HSE predicts that Tl2ZnSe4 in I-4 has a computed band-gap energy of 1.0 eV. r²SCAN gives LaCu3Ge in Cmcm a dip position in the reflection spectrum of 480 nm and a R at the reflectance dip of 42 %. r²SCAN+U predicts that tetragonal Cu2CeRbF8 in I422, #97 has a formation enthalpy of -2.9 eV per atom. r²SCAN gives tetragonal Al2InY2 in P4/mbm, #127 a dip position in the reflection spectrum of 440 nm and a R at the reflectance dip of 48 %. r²SCAN + spin-orbit coupling gives Sr2ScGaTe5 in Cmc21 a spin splitting of the valence band of 0.00 meV, a valence-band spin-splitting coefficient α of 0.10 eV Å, a CB spin splitting of 14 meV and a spin-splitting coefficient α for conduction electrons of 0.69 eV Å. HSE gives monoclinic CuBaRbCl4 in P21/m, #11 a computed band-gap energy of 4.4 eV. r²SCAN+rVV10 predicts that monoclinic C8H12Ag2N4O6S in C2/c, #15 has a mean net atomic charge of Ag from Bader analysis of 0.64 e, a mean net atomic charge of C from Bader analysis of 0.55 e, a mean net atomic charge of O from Bader analysis of -1.37 e, a mean net atomic charge of N from Bader analysis of -1.29 e, a mean net atomic charge of H from Bader analysis of 0.30 e and a mean net atomic charge of S from Bader analysis of 4.03 e. r²SCAN+rVV10 gives monoclinic ordered Bi2Te0.5S2.5 in C2/m, #12 a me*[001] of 0.099 m0, a me* along b of 0.16 m0 and a me* (⊥ bc) of 1.7 m0. r²SCAN+rVV10 predicts that C4H16N2O10 in P-1 has a nearest-neighbour bond length d(H–O) of 0.99 Å, a nearest-neighbour bond length d(H–N) of 1.02 Å, a nearest-neighbour bond length d(C–H) of 1.09 Å and a nearest-neighbour bond length d(C–O) of 1.25 Å. r²SCAN+rVV10 predicts that RbTiSe2S in P-1 has a volume of 27 Å³/atom. r²SCAN+rVV10 gives orthorhombic Mg2BaSe3 in Immm, #71 an average Bader volume per Ba atom of 27.8 Å³, an average Bader volume per Mg atom of 6.3 Å³ and an average Bader volume per Se atom of 38.7 Å³. r²SCAN predicts that tetragonal Ga2Zn2Ba in I4/mmm, #139 has an ε″ (interband, 3 eV) of 14 and an ε″ (interband, 5 eV) of 5.3. r²SCAN predicts that WPt in Pmma has an orbital-resolved DOS at EF for W 5d (eV⁻¹ per W atom) of 0.67 and an orbital-resolved DOS at EF for Pt 5d (eV⁻¹ per Pt atom) of 0.43. r²SCAN predicts that Sc2Se3 in C2/c has a conduction-band effective mass of 0.43 m0. r²SCAN gives cubic Laves phase Ir2Yb a magnetic moment per atom of 0.0 μB/atom. r²SCAN gives orthorhombic Ni5Fe in Cmmm, #65 a formation enthalpy of -0.1 eV per atom. r²SCAN+rVV10 gives C11H11N3O4 in P-1 a bulk modulus B0 of 18 GPa. r²SCAN+U gives monoclinic W2VAlO8 in P2/c, #13 a second-order elastic constant C44 of 115 GPa, a second-order elastic constant C55 of 137 GPa, a second-order elastic constant C66 of 93.7 GPa, a second-order elastic constant C15 of 6.8 GPa, a second-order elastic constant C25 of -21.8 GPa and a second-order elastic constant C35 of -18.3 GPa. r²SCAN+U predicts that tetragonal tungsten bronze Ta5CeK2O15 has a magnetic moment per atom of 0.0 μB/atom. r²SCAN predicts that tetragonal InTiZrSc in P4/nmm, #129 has a 3d-projected electron count per Sc site in the occupied bands of 1.9, a normalized first moment of the occupied Sc 3d projected density of states about EF of -1.11 eV, a 4d-projected electron count per Zr site in the occupied bands of 3.2, a normalized first moment of the occupied Zr 4d projected density of states about EF of -1.36 eV, a 3d-projected electron count per Ti site in the occupied bands of 2.8 and a normalized first moment of the occupied Ti 3d projected density of states about EF of -1.16 eV. r²SCAN predicts that Nb2PdAu in P4/mmm has a bandwidth of hyperbolic dispersion of 0.00 eV and a mean ε2 over 800–2500 nm (interband only, no Drude term) of 40. r²SCAN+rVV10 predicts that monoclinic PaTm2Tl2Se6 in C2/m, #12 has a magnitude of the Pa spin magnetic moment with spin-orbit coupling, excluding 4f moments of 0.93 μ_B and a total spin moment without the 4f contribution (with SOC) of 0.95 μB per formula unit. r²SCAN gives CrRu5Al4 in P4/mmm a bulk modulus B0 of 225 GPa. r²SCAN gives NiRh2Cu in Pmm2 a volume of 13 Å³/atom. r²SCAN gives Ag2ZrF8 in P-3m1 a volume of 15 Å³/atom. r²SCAN gives monoclinic PaCeSr2O6 in P21/c, #14 a 5f-projected electron count per Pa site in the occupied bands of 1.5, a VBM-referenced center of mass of the occupied Pa 5f partial DOS of -4.80 eV, a 2p-projected electron count per O site in the occupied bands of 4.9 and a VBM-referenced center of mass of the occupied O 2p partial DOS of -4.99 eV. r²SCAN+U predicts that NaMnVCl6 in P-31c has an electron eff. mass (ab plane) of 3.5 m0 and a me*[001] of 9.5 m0. r²SCAN gives orthorhombic ordered Hf0.5Zr1.5Ga in Fmm2, #42 a shear modulus of 62.5 GPa, a Young's modulus of elasticity of 159 GPa, a negative ratio of transverse to axial strain of 0.27, a ρ_calc of 8.12 g/cc, an inverse volume compressibility of 115 GPa and an elastic anisotropy index Aᵁ of 0.46. r²SCAN+rVV10 gives trigonal Al2Mg2Te2S3 in P-3m1, #164 a pressure coefficient of the band gap dE_g/dP of -85.2 meV/GPa, a computed derivative of the band gap with respect to ln V of 2.93 eV, a computed volume deformation potential of the minimum direct band gap of 0.63 eV and an inverse volume compressibility of 34.4 GPa. r²SCAN+rVV10 predicts that monoclinic C10H20Cl2N2O2Si2 in P21/c, #14 has an electric field gradient Vzz at N of -7.45 ×10²¹ V/m², a (Vxx − Vyy)/Vzz at the N site of 0.18, a size of the N NMR quadrupolar coupling CQ of 3.68 MHz, a N NQR frequency ν_NQR (highest line) of 2.92 MHz, an electric field gradient Vzz at Si of 11.1 ×10²¹ V/m² and a (Vxx − Vyy)/Vzz at the Si site of 0.19. r²SCAN gives orthorhombic Ga4RhSr in Cmcm, #63 an abs. cross section per particle volume (small sphere in water, 400–700 nm) of 17 μm²/μm³ and an abs. cross section per particle volume (small sphere in water, 700–1350 nm) of 3.7 μm²/μm³. r²SCAN+rVV10 predicts that monoclinic K2SHI in P21/m, #11 has an average Bader volume per K atom of 22.5 Å³, an average Bader volume per H atom of 7.6 Å³, an average Bader volume per S atom of 40.9 Å³ and an average Bader volume per I atom of 59.0 Å³.